Calculated properties

| formula | symmetry | case | method | remark | result |
|---|---|---|---|---|---|
| SrAu2AgAl2 | - | slab model of the (11-20) surface, about 9 Å thick, with Li for the outermost Ag | PBEsol | - | mean distance to the closest neighbouring atom 2.692 Å; out-of-plane distance between the outermost atoms 6.860 Å; nearest-neighbour distance from a substitution site to the rest of the slab 2.847 Å |
| Sr4BiSbO | Cmcm | - | MACE-MPA-0 (machine-learned potential) | - | polycrystalline shear modulus in the Voigt-Reuss-Hill approximation 25.87 GPa; E_Hill 63.91 GPa; maximum zone-centre vibrational frequency of the computational cell 344.1 cm-1; mixing energy relative to Sr4Bi2O and Sr4Sb2O in the I4/mmm structure 4.522 meV per atom; isotropic Poisson ratio (VRH) 0.235; polycrystalline longitudinal elastic wave velocity v_l 3.774 km s⁻¹ |
| Sr2AgZn(110) surface | P4/mmm | 5.4 Å film | SevenNet-l3i5 (machine-learned potential) | - | surface energy γ 0.25 J/m2 |
| MgPd2Ag6(001) surface | C2/m | 18.0 Å film | BLYP | doubtful | DOS within ~0.2 eV of E_F 0.249 states/eV per atom |
| MgCdS2 | Cm | - | LDA | - | calculated min. direct gap 1.840 eV |
| YTaN2 | Pnma | Ti incorporated on the Y sublattice (Ti_Y), 1 in 8 | PBEsol | - | energy of substitution 1.57 eV |
| Ti3Ga(001) surface | Pmmn | 10.2 Å film | optB88-vdW | - | calculated energy band gap 0.00 eV |
| Zr2MoN3 | C2/m | neutral vacancy on the Mo sublattice (V_Mo), 36-atom cell, from the pure elements | PBEsol | - | formation energy 1.32 eV |
| GdVO3 | Pnma | (001) surface, 5.3 Å film | HSE06 | not the ground state | highest spin moment of any atom 6.951 Bohr magnetons |
| Pt4Cu3Al3 | P3m1 | (11-20) surface, 8.3 Å film | r2SCAN | - | workfunction 4.66 eV |
| Mn3Pt12Ga | P4/mmm | - | HSEsol | doubtful | cell spin magnetic moment 15.4 Bohr magnetons |
| Sr3Sc2O6 | I4/mmm | - | r2SCAN | - | calculated largest E_g near the Fermi energy 2.989 eV; calculated energy of the lowest unoccupied state relative to the highest occupied state 2.989 eV |